First-principles data

With r2SCAN, we obtain for Cu4Si (space group I4/m) (uniaxial [110] strain of -0.5%) a cell volume per atom of 12 A^3/atom.
Calculations on InCuAgTe3 (space group Cm) with MACE-MPA-0 (machine-learned potential) yield a B0 of 39 GPa.
With SevenNet-l3i5 (machine-learned potential), we obtain for NiZr2GeSi (space group C2/m) ((001) biaxial strain, ε = -1.2%) a cell volume per atom of 16 A^3/atom.
With r2SCAN, we obtain for PbNa2SiSe4 (space group I-42m) a reciprocal of the direction-averaged inverse hole effective mass of 0.777 m0.